With r2SCAN+D3(BJ), we obtain for monoclinic ordered In1.5Al0.5Se3 [Cm] a cell volume per atom of 25.9 A^3/atom.
Calculations on Ca2Pd [I4/mcm] with PBEsol yield a heat of formation of -0.50 eV atom⁻¹.
With r2SCAN+D3(BJ)-ATM, we obtain for orthorhombic TiSn3O8 [C222] an enthalpy of mixing ΔH_mix from the I41/amd end members TiO2 and SnO2 of 18.14 meV/atom.
Calculations on rhombohedral NaMg4Sb3 [R-3m] with PET-MAD-S 1.6+D3(BJ) (machine-learned potential) yield an elastic stiffness c44 of 22.05 GPa, a Voigt-Reuss-Hill Poisson ratio ν_VRH of 0.210, an aggregate compressional wave velocity VP of 4.137 km s⁻¹, a shear sound speed (polycrystalline) of 2.507 km s⁻¹ and a Debye temperature derived from elastic moduli of 274.3 K.
With PBEsol+DMFT, we obtain for L12 Fe3Ga [Pm-3m] (-1% biaxial strain in the (001) plane) a highest long-lived on-site d-electron moment in the paramagnetic (PM) phase of 1.815 μ_B and a maximum equal-time d-shell moment of 2.340 μ_B.
Calculations on tetragonal CoPdNi2N [P4/mmm] with PBEsol (remark: not the ground state) yield a bulk elastic modulus of 240 GPa.
With SOGGA11, we obtain for hexagonal TiSi2C3 [P6_3mc] (uniaxial strain ∥ [0001]: +2%) a strain energy per atom of 5.348 meV/atom and a uniaxial tensile stress (negative in compression) of 7.696 GPa.
Calculations on rhombohedral La3Au3BiSbPH3 [R3] with PBEsol+D3 yield a cell volume per atom of 19.2 A^3/atom.